the reaction AlH(iPr-amd)* → Al(iPr-amd)* + H* on Co(0001) (iPr-amd: N,N'-diisopropylacetamidinate) was studied in r²SCAN+rVV10//rev-vdW-DF2 (remark: this method puts whole depositions too far uphill), where its reaction energy with each species adsorbed separately equals -1.42 eV.
the reaction Si(CH3)3(N(C(CH3)(NCH3))(CH3))* → Me-amd* + Si(CH3)3* on Ir(111) (Me-amd: N,N'-dimethylacetamidinate) was studied in optB88-vdW//rev-vdW-DF2 (remark: not checked against measurements), where its reaction energy with each species adsorbed separately equals -1.07 eV.
Within harmonic transition-state theory on optB88-vdW//rev-vdW-DF2, the reaction CH3CC* → CH2CC* + H* on Co/Si-terminated CoSi(100) (remark: the same calculation in rev-vdW-DF2 missed its lab check on barriers) is found to have a decadic logarithm of the forward rate coefficient in s⁻¹ at 200 °C of 1.7, a decadic logarithm of the forward rate coefficient in s⁻¹ at 300 °C of 3.5, a decadic logarithm of the forward rate coefficient in s⁻¹ at 400 °C of 4.8 and a log₁₀(k_−1/s⁻¹), reverse step, per site with θ = 1 for each reacting adsorbate, T = 300 °C of 9.1.
Within ωB97M-V/SMD//B3LYP-D4, the aqueous-phase hydrolysis of the Si-O linkage by water in the Si(OSiH3)2F-OSiH3 cluster representing SiO2 (associative mechanism, in pure water, 3 extra water molecules treated explicitly) (remark: this method missed its lab check) is found to have an E_el(reactant complex) − E_el(separated reactants) of -31.7 kJ/mol, an electronic energy of TS1 (Si–O bond formation) relative to the isolated reactants of -10.7 kJ/mol, an electronic energy change from the separated reactants to the first intermediate (adduct) of -24.1 kJ/mol, a ΔE(TS2, 2 H transfers) relative to separated reactants of 5.7 kJ/mol, a relative electronic energy of the second intermediate (adduct, separated reactants set to zero) of -11.4 kJ/mol and an electronic energy of the third saddle point (H transfer) relative to the separated-reactant limit of -3.2 kJ/mol.
Within DFT (LDA), Pca2₁ HfO2 (single-domain (101) epitaxial film at 0% in-plane biaxial strain, 1 ∥ long axis, 3 ∥ polarization defined relative to the fluorite phase) (remark: not checked against measurements) is found to have a stress-form piezoelectric constant (e33) of -1.47 C/m2, a stress-form piezoelectric constant (e31) of -1.27 C/m2, a stress-form piezoelectric constant (e32) of -1.36 C/m2, a stress-form piezoelectric constant (e15) of -0.16 C/m2 and a stress-form piezoelectric constant (e24) of 0.71 C/m2.
Within DFT-HSE06, a hydrogen interstitial complexed with a substitutional carbon impurity (H_{i}–C_{Ge}) in diamond-cubic germanium (space group #227) (global-minimum configuration found for each charge state) is found to have a defect relaxation volume in charge state -1 at E_F = E_VBM of -15.8 Å^3, an Ω_rel for q = -1 with E_F at the conduction-band minimum of -24.0 Å^3, a formation energy shift per percent of tensile biaxial (001) strain, q = -1, at E_F = E_V of 93 meV/%, a strain sensitivity of the defect formation energy under [110] uniaxial tensile stress, signed minimum over orientations (q = -1, Fermi level at VBM) of -6 meV/% and a max. dE_f/dε over orientations (uniaxial stress ∥ [110], tensile ε > 0, q = -1, E_F = E_VBM) of 97 meV/%.
gaseous Ga(guan) (guan: N,N'-diisopropyl-2-dimethylamidoguanidinato) was studied in ωB97M-V//PBE0-D3(BJ), where its multiplicity (2S + 1) of the ground state equals 1.
Within r²SCAN+rVV10, a single Li atom on freestanding graphene with a four-atom vacancy (one C atom and its three neighbours missing) (at the energy maximum along the penetration reaction coordinate) is found to have an out-of-plane distance from the centre plane of the sheet of 0.00 Å, a net atomic charge of Li from Bader analysis of 0.92 e, a Hirshfeld magnetic moment of Li of 0.00 μ_B, a total spin moment of the cell of 0 μ_B, a distance of closest approach between Li and C atoms of 2.27 Å and a ΔE_def(sheet) of 0.05 eV.
The etch step (*O)SiF3 + ClF3(g) → *OClF2 + SiF4(g) (ClF3 breaking the last Si-O back bond; once the site has reacted with 1 HF) on a-SiO2 (4.1 F/nm²) (at the Si atom initially coordinated to three F at 1.56, 1.57 and 1.57 Å and one O at 1.61 Å, breaking the 1.61 Å bond, 1.45 nm² supercell) was studied in HSE06-D3(BJ)//r²SCAN+rVV10 with a ωB97M-V cluster correction (remark: not checked against measurements; a better way to the gas may need less; one patch of a glass that a learned potential made; one site of one small amorphous model; other bonds change too; the surface is metastable, as it has a lower form), where its E_des of the gaseous product equals 0.37 eV.
Within rev-vdW-DF2, the reaction CH3CHCHC* → CH2CHCHC* + H* on Si-terminated ZrSi2(021) (axes c < a < b) (remark: this method missed its lab check) is found to have an E_a from the adsorbed reactant of 1.41 eV.
SiH3(NMe2) on the adsorbate-free Ti(0001) surface (coverage 0.84 per nm², reacted: split into SiC2H6N (on Ti) and 3 × H (on Ti), 3 Si-H bonds opened) was studied in r²SCAN+rVV10 (remark: this method missed its lab check; the slab's magnetism is unchecked; the slab's magnetism is probably much exaggerated), where its reactive adsorption energy relative to the gas-phase molecule (negative = exothermic) equals -4.88 eV.
atomic O adsorbed on amorphous Si2N2O with 1.7 NH2, 3.4 OH and 3.4 NH per nm² (coverage 0.85 per nm²) was studied in ωB97M-V//r²SCAN+rVV10 (remark: not checked against measurements; one small patch, and a learned potential made the glass; the surface is metastable, as it has a lower form; a bond of the surface opens), where its binding energy to the surface (negative if bound) equals -3.41 eV and its adsorption energy relative to ½ O2 equals -0.74 eV.
Within transition-state theory on HSE06-D3(BJ)//r²SCAN+rVV10, dicarbonyl(methylcyclopentadienyl)(nitrosyl)molybdenum adsorbed on a full inhibitor layer of bis(dimethylamino)dimethylsilane (bound by SiMe2(NMe2)2 + H* → SiC4H12N* + C2H7N; 1.8 per nm²) on amorphous Al2O3 with 7.2×10¹⁴ OH/cm² (10 Pa gas pressure, 1.11 nm² cell) (remark: not checked against measurements; one patch of a glass that a learned potential made; the slab has a lower form; with estimated vibrations) is found to have a log10 of the equilibrium fractional coverage by the intact molecule at 250 °C, ignoring reactions of -8.4.
Within DFT-PBEsol, rs-AlN with 4.17 cation% Ca and 4.17 cation% Hf (zero stress, one Al44Ca2Hf2N48 special quasirandom structure (SQS)) (remark: not checked against measurements) is found to have an a-axis lattice parameter of 4.113 Å.
Within r²SCAN+rVV10//rev-vdW-DF2, the reaction RhCp(CO)2* → Rh(CO)2* + (Cp)* on Rh(111) precovered with 1.3 (Cp) per nm² (1.57 nm² cell) (remark: the same calculation in rev-vdW-DF2 missed its lab check on clean surfaces' barriers; it may split as it lands; DFT didn't follow the whole path; the slab's lower magnetic state isn't used) is found to have an E_a from the adsorbed reactant of 0.52 eV.
Within r²SCAN on an unrelaxed geometry taken from a crystal, gaseous Cu(C8H13N2)2 (C8H13N2 has SMILES CN=C(C)C=C1CCC[N-]1) (from the crystal with space group Pbca, 8 formula units per primitive cell, an ordered model of a disordered crystal) is found to have an energy of the S = 3/2 state relative to the S = 1/2 state of 252 kJ/mol.